PtCuBa2O6 (P-3m1) was studied in r²SCAN+U, where its CIE 1976 lightness equals 55, its color coordinate a* equals -6, its CIELAB b* (+ yellow, − blue) equals 5 and its chroma (C*_ab) equals 8.
Within DFT-r2SCAN, In3ZnSr (Cmcm) is found to have a CIE 1976 lightness of 81, a color coordinate a* of 3, a CIELAB b* (+ yellow, − blue) of -6 and a chroma (C*_ab) of 7.
Within DFT-r2SCAN, ZnPd6Mg (P4/mmm) is found to have a CIE 1976 lightness of 81, a color coordinate a* of -1, a CIELAB b* (+ yellow, − blue) of -4 and a chroma (C*_ab) of 4.
Sn3Pd4Sr2As (P-4m2) was studied in DFT-r2SCAN, where its CIE 1976 lightness equals 82, its color coordinate a* equals 1, its CIELAB b* (+ yellow, − blue) equals 22 and its chroma (C*_ab) equals 22.